DFT results

Within harmonic phonons (r2SCAN, with PBEsol+U's Born charges), rhombohedral LiTl₂CrF₆ (R3̄m, No. 166) is found to have a mean force constant of Li by r2SCAN of 37 N/m and a root-mean-square displacement of Li along one axis at 298 K by r2SCAN of 0.149 Å.